Within HISS, missing O atom with H added, near the boundary of amorphous HfO<sub>2</sub> on amorphous InGaZn<sub>4</sub>O<sub>7</sub> (0.6 Å into the amorphous InGaZn4O7 from interface 1) (remark: one site in one model; shallow levels aren't counted; the passivant doesn't stay bonded at the defect; a nearby site is lower; a lower state of another sort isn't counted; includes a wider rearrangement of the stack; its depth differs with its charge) is found to have a charge state stable throughout the band gap of amorphous InGaZn<sub>4</sub>O<sub>7</sub> of 3 e.
oxygen vacancy (V_O) close to the interface between amorphous Al<sub>2</sub>O<sub>3</sub> and amorphous InGaZn<sub>4</sub>O<sub>7</sub> (4.1 Å into the amorphous Al2O3 from interface 1, at a site bonded to 3 Al) was studied in TASK (remark: one site in one model; shallow levels aren't counted; the defect moves or rebonds away from this site; a lower structure may be missing), where its charge state stable throughout the band gap of amorphous InGaZn<sub>4</sub>O<sub>7</sub> equals 2 e.